DFT results

## Na2PdC2 (P-3m1)
HSE06 + SOC results
undoped Seebeck coefficient (900 K): -553 μV/K

## Zn2Sr2O2TeS (P3m1, trigonal)
HSE06 + SOC results
undoped Seebeck coefficient (600 K): -95 μV/K

## In2Bi2Se5 (P-3m1, trigonal)
r2SCAN + SOC results
remark: The undoped crystal's own electrons and holes change the coefficient by 10 μV/K or more up to 10²⁰ per cm³ at 300 K, up to 10²¹ at 600 K and up to 10²¹ at 900 K, and the second set's often at heavier doping and lower temperature too. Those values, of which some even have their sign reversed, hang on the overlap, and on giving electrons and holes the same relaxation time. r2SCAN can close a real gap. HSE06 gives these bands no gap
undoped Seebeck coefficient (c, 300 K): -19 μV/K

## orthorhombic Ru2Ge3
HSE06 hybrid DFT results
undoped Seebeck coefficient (a, 600 K): 579 μV/K
undoped Seebeck coefficient (a, 900 K): 386 μV/K
undoped Seebeck coefficient (b, 600 K): 740 μV/K
undoped Seebeck coefficient (b, 900 K): 499 μV/K
undoped Seebeck coefficient (c, 600 K): 203 μV/K
undoped Seebeck coefficient (c, 900 K): 125 μV/K

## diindium pentatelluride (C2/m, monoclinic)
r2SCAN + SOC results
remark: The undoped crystal's own electrons and holes change the coefficient by 10 μV/K or more up to 10¹⁹ per cm³ at 900 K, and the second set's often at heavier doping and lower temperature too. Those values hang on the gap, and on giving electrons and holes the same relaxation time. r2SCAN usually makes a gap too narrow
undoped Seebeck coefficient (best conducting, 900 K): -61 μV/K

## Ca3SiO (Pnma)
HSE06 + SOC results
undoped Seebeck coefficient (c, 300 K): -43 μV/K

## Cu3AsO4 (I-42m, tetragonal)
HSE06 + SOC results
undoped Seebeck coefficient (a, 300 K): -527 μV/K
undoped Seebeck coefficient (a, 600 K): -271 μV/K
undoped Seebeck coefficient (a, 900 K): -196 μV/K
undoped Seebeck coefficient (c, 300 K): -588 μV/K
undoped Seebeck coefficient (c, 600 K): -305 μV/K
undoped Seebeck coefficient (c, 900 K): -217 μV/K

## Ga5Ca3 (Cmcm, orthorhombic)
HSE06 + SOC results
undoped Seebeck coefficient (a, 600 K): 7 μV/K
undoped Seebeck coefficient (b, 300 K): 3 μV/K
undoped Seebeck coefficient (b, 600 K): 7 μV/K

## MgBi2Te4 (R-3m, rhombohedral)
HSE06 + SOC results
undoped Seebeck coefficient (c, 300 K): -16 μV/K
undoped Seebeck coefficient (c, 600 K): -16 μV/K